We ran r2SCAN+rVV10 on Co_5 cluster on α-cristobalite SiO<sub>2</sub>(101) with 4.9 single silanols per nm² (energetically best arrangement flat on the substrate) (remark: may include a change of the surface itself; the flat form isn't level) and found that its shortest Co-Co bond length in the cluster is 2.21 Å, its shortest bond length to surface O is 2.12 Å, its cluster charge by Bader (QTAIM) partitioning is 0.23 e, its net Hirshfeld spin moment of the cluster is 10.9 Bohr magnetons and its cluster–support adhesion energy, E<sub>adh</sub> (gas-phase cluster fixed in the adsorbed geometry as reference, positive for binding) is 1.73 eV.